According to r2SCAN+rVV10, TlAgYCl₅ (C2/c) has a hull distance of 52 meV/atom, a cohesion energy of 3.85 eV atom⁻¹, a mass per unit volume of 4.29 g/cm3 and a formation energy with SOC of -1.777 eV atom⁻¹.
At the r²SCAN level, K3Pr2HoO6 (C2/m) shows a ΔE_f of -2.87 eV atom⁻¹.
At the r2SCAN+rVV10 level, C₂₄H₂₆Cd₂N₄O₁₀ (P1̄) shows an effective mass of electrons of 7.90 mₑ.
According to r2SCAN+U, Pu₇PBr₁₂ (R3̄) has a net μ_spin (SOC) of 40.03 μB per formula unit.